Computed values

compound  symmetry  theory  volume per atom [Å³/atom]
tetragonal BST 50/50  I4mm, tetragonal  DFT-PBEsol  12.2